DFT results

Compound	Symmetry	Case	Functional	Specific surface energy [J m⁻²]
Ruddlesden-Popper SnSr$_{2}$O$_{4}$	I4/mmm, tetragonal	(1 0 1) face	r2SCAN	1.15
NaB$_{3}$H$_{8}$	Pmn2$_{1}$, orthorhombic	(2 1 0) face	r²SCAN+rVV10	0.23